DFT results

Ir1 La1 Sn3 (I4mm, No. 107)
functional: DFT (r2SCAN)
phonon contribution to the basal-plane electrical resistivity at 300 K: 35.85 μΩ-cm
ρc (phonon-limited, 300 K): 26.57 μΩ-cm
electron-phonon coupling strength λ: 0.296
electron mean free path λ (300 K): 9.033 nm

Zr4NiSn (I422), on the lattice of Zr4NiGe
functional: DFT (PBEsol)
phonon contribution to the basal-plane electrical resistivity at 300 K: 120.4 μΩ-cm
ρc (phonon-limited, 300 K): 70.90 μΩ-cm
electron-phonon coupling strength λ: 0.577
electron mean free path λ (300 K): 2.044 nm

In1 Mg5 Zn1 (P4/mmm, No. 123)
functional: DFT (r2SCAN)
phonon contribution to the basal-plane electrical resistivity at 300 K: 7.213 μΩ-cm
ρc (phonon-limited, 300 K): 6.282 μΩ-cm
electron-phonon coupling strength λ: 0.343
electron mean free path λ (300 K): 16.75 nm

C1 Te1 Zr2 (P6_3/mmc, No. 194), on the lattice of Zr2BTe
functional: DFT (PBEsol)
phonon contribution to the basal-plane electrical resistivity at 300 K: 18.54 μΩ-cm
ρc (phonon-limited, 300 K): 24.33 μΩ-cm
electron-phonon coupling strength λ: 0.170
electron mean free path λ (300 K): 15.76 nm

NiAl2 (P-62m), on the lattice of IrAl2
functional: DFT (r2SCAN)
phonon contribution to the basal-plane electrical resistivity at 300 K: 22.46 μΩ-cm
ρc (phonon-limited, 300 K): 25.67 μΩ-cm
electron-phonon coupling strength λ: 0.505
electron mean free path λ (300 K): 7.561 nm

Ta3 W1 Zr2 (R-3m, No. 166)
functional: DFT (r2SCAN)
phonon contribution to the basal-plane electrical resistivity at 300 K: 65.19 μΩ-cm
ρc (phonon-limited, 300 K): 59.70 μΩ-cm
electron-phonon coupling strength λ: 0.758
electron mean free path λ (300 K): 1.727 nm

fcc Ir, -1.6% biaxial strain in the (111) plane
functional: DFT (PBEsol)
phonon contribution to the basal-plane electrical resistivity at 300 K: 3.934 μΩ-cm
ρc (phonon-limited, 300 K): 3.875 μΩ-cm
electron-phonon coupling strength λ: 0.379
electron mean free path λ (300 K): 9.958 nm
expt.: unstrained Ir (Fm-3m): electron–phonon coupling constant = 0.34 (by McMillan's formula, from Tc and Debye temperature with mu* = 0.13); unstrained Ir (ccp, Fm-3m): resistivity = 4.71 μΩ cm (273 K); unstrained Ir (fcc, Fm-3m): resistivity = 5.1 μΩ cm (293 K)

YCuAs (P-6m2)
functional: DFT (r2SCAN)
phonon contribution to the basal-plane electrical resistivity at 300 K: 37.74 μΩ-cm
ρc (phonon-limited, 300 K): 58.68 μΩ-cm
electron-phonon coupling strength λ: 0.510
electron mean free path λ (300 K): 4.181 nm

As1 Ga1 Ta1 (P4/nmm, No. 129)
functional: DFT (r2SCAN)
phonon contribution to the basal-plane electrical resistivity at 300 K: 17.79 μΩ-cm
ρc (phonon-limited, 300 K): 64.30 μΩ-cm
electron-phonon coupling strength λ: 0.517
electron mean free path λ (300 K): 7.337 nm

V3TiC2Ge2 (P3m1)
functional: DFT (r2SCAN)
phonon contribution to the basal-plane electrical resistivity at 300 K: 31.00 μΩ-cm
ρc (phonon-limited, 300 K): 58.77 μΩ-cm
electron-phonon coupling strength λ: 0.436
electron mean free path λ (300 K): 4.288 nm

Ti6N (P-31m)
functional: DFT (r2SCAN)
phonon contribution to the basal-plane electrical resistivity at 300 K: 121.5 μΩ-cm
ρc (phonon-limited, 300 K): 71.32 μΩ-cm
electron-phonon coupling strength λ: 0.498
electron mean free path λ (300 K): 2.820 nm

In1 Mg5 (R32, No. 155)
functional: DFT (r2SCAN)
phonon contribution to the basal-plane electrical resistivity at 300 K: 9.471 μΩ-cm
ρc (phonon-limited, 300 K): 7.197 μΩ-cm
electron-phonon coupling strength λ: 0.334
electron mean free path λ (300 K): 14.64 nm